Computed values

PdTa2Se4S2 (space group C2/m) / r2SCAN+rVV10 / density of states at the Fermi energy including spin-orbit interaction 0.15 per eV per atom